Calculated properties

gallium nitride (GaN), Mn–F complex (Mn$_\text{Ga}$–F$_\text{i}$), charge +2, spin 1/2, about Cs symmetry, nucleus: Ga with 4 N at 1.93 to 1.99 Å, 3.19 Å from the atom with the most spin, mean of 2 alike by r²SCAN on HSE06 geometries (remark: may be spin-contaminated; the sign means little, as η is near 1) -> ⁶⁹Ga quadrupole coupling constant 12.3 MHz
β-gallium oxide, Be–Cl complex (BeGa–ClO), charge +1, spin 1/2, on the Ga site with 4 O at a mean 1.84 Å and the O site with 3 Ga at a mean 1.91 Å, about C1 symmetry, nucleus: Ga with 4 O at 1.82 to 1.88 Å, 3.27 Å from the atom with the most spin by r²SCAN on HSE06 geometries -> ⁶⁹Ga quadrupole coupling constant 23.4 MHz, Voronoi spin population of the atom -0.003 electrons